Calculated properties

Crystal  Case  Method  Remark  sum of the two in-plane components of the infrared intensity per cell [km/mol]
clean 2×1-reconstructed Si(001) surface  band of the Si-H stretch of SiH bonded to three Si (one mode per cell) at the reacting site after the step SiH4(g) → SiH3* + H* (at the two atoms of one dimer (bare Si and bare Si)), computational cell 2.4 nm² in area  DFT (PBEsol)  not checked against measurements; the product may have lower forms; rough, from few k-points  10